- reaction CH3CH2OH* + F* → CH3CH2O* + HF* on the Rh(111) surface: optB88-vdW//rev-vdW-DF2 (remark: the same calculation in rev-vdW-DF2 missed its lab check; a lower minimum lies just before the saddle) activation energy relative to the separately adsorbed reactants 0.07 eV
- reaction Ru(C2H5)* + O* → Ru(CH3CH)* + OH* on the Ru(10-15) surface: optB88-vdW//rev-vdW-DF2 (remark: the same calculation in rev-vdW-DF2 missed its lab check) activation energy relative to the separately adsorbed reactants 1.17 eV
- the reaction C2H2* + O* → CHC* + OH* on Mo(110): r2SCAN+rVV10//rev-vdW-DF2 (remark: the same calculation in rev-vdW-DF2 missed its lab check) activation energy relative to the separately adsorbed reactants 1.82 eV
- *TiF4 + *SiCl3 → *TiF3 + *SiCl3F on Si-terminated C54-type TiSi2(111): optB88-vdW//rev-vdW-DF2 (remark: the same calculation in rev-vdW-DF2 missed its lab check; a lower path, on which other bonds change too, may exist; further bonds break past the saddle) activation energy relative to the separately adsorbed reactants 1.28 eV
- the reaction Al(C2H5)3Cl* + RhCl2* → Al(C2H5)2Cl* + Rh(C2H5)Cl2* on Al/Rh-terminated RhAl(110): rev-vdW-DF2 (remark: this method missed its lab check; the saddle is only one stage's, and another may be higher; DFT didn't follow the whole path) activation energy relative to the separately adsorbed reactants 0.76 eV
- reaction Ir(Cp)* + O* → Ir* + cyclo[CH(O)CHCHCHCH]* on Ir(111): rev-vdW-DF2 (remark: this method missed its lab check; the saddle is only one stage's, and another may be higher; a much lower path may exist; DFT didn't follow the whole path) activation energy relative to the separately adsorbed reactants 2.44 eV
- MoOCl4 + SiH3 → MoOCl3 + SiH3Cl reaction with all species adsorbed on Si-terminated Mo5Si3(110): rev-vdW-DF2 (remark: this method missed its lab check; further bonds break past the saddle) activation energy relative to the separately adsorbed reactants 1.67 eV
- reaction CH3CH(CH3)NC(CH3)O* + O* → CH3C(CH3)NC(CH3)O* + OH* on the Cu(111) surface: RPBE//rev-vdW-DF2 activation energy relative to the separately adsorbed reactants 0.83 eV